Within r²SCAN+rVV10, C11H17F3N2O2 (P-1) is found to have a shortest H–O distance of 1.01 Å, a shortest H–N distance of 1.02 Å, a shortest C–H distance of 1.08 Å, a shortest C–O distance of 1.25 Å, a shortest C–N distance of 1.33 Å and a shortest C–F distance of 1.34 Å.
Ba7At2Cl12 (P-6) was studied in r²SCAN+rVV10, where its shortest Ba–Cl distance equals 3.02 Å and its shortest Ba–At distance equals 3.85 Å.
the Y-Ru-Sn compound Y7Ru6Sn23 (P-3m1, #164) was studied in DFT-r2SCAN, where its shortest Ru–Sn distance equals 2.65 Å, its Sn–Sn nearest-neighbor distance equals 2.98 Å and its shortest Y–Sn distance equals 3.11 Å.
TbH2 (Fm-3m) was studied in DFT-r2SCAN, where its shortest Tb–H distance equals 2.26 Å.
SrMnO4 (P21/c) was studied in r²SCAN+U, where its shortest Mn–O distance equals 1.63 Å and its shortest Sr–O distance equals 2.57 Å.
the Ca-Au compound Ca3Au2 (P4/mbm, #127) was studied in DFT-r2SCAN, where its Au–Au nearest-neighbor distance equals 3.01 Å and its shortest Ca–Au distance equals 3.10 Å.
Within DFT-r2SCAN, the Hf-Cu-Sn compound HfCu4Sn (F-43m, #216) is found to have a Cu–Cu nearest-neighbor distance of 2.48 Å, a shortest Cu–Sn distance of 2.92 Å and a shortest Hf–Cu distance of 2.92 Å.
Within DFT-r2SCAN, the Mn-Pd-Al compound Mn2Pd3Al (P2/m, #10) is found to have a shortest Pd–Al distance of 2.60 Å and a shortest Mn–Pd distance of 2.67 Å.
Within DFT-r2SCAN, Mg2Pd8Sb (Immm) is found to have a shortest Pd–Sb distance of 2.55 Å, a shortest Mg–Pd distance of 2.68 Å and a Pd–Pd nearest-neighbor distance of 2.73 Å.
cesium protactinium uranium selenide (Cs3PaU2Se6) (C2/m, #12) was studied in r²SCAN+rVV10, where its shortest Pa–Se distance equals 2.92 Å, its shortest U–Se distance equals 2.96 Å and its shortest Cs–Se distance equals 3.55 Å.
ZrTa2Ru (Immm) was studied in DFT-r2SCAN, where its shortest Zr–Ru distance equals 2.79 Å and its Ta–Ta nearest-neighbor distance equals 2.80 Å.
TlMnGeCl6 (P312) was studied in r²SCAN+U+rVV10, where its shortest Ge–Cl distance equals 2.47 Å, its shortest Mn–Cl distance equals 2.53 Å and its shortest Tl–Cl distance equals 3.13 Å.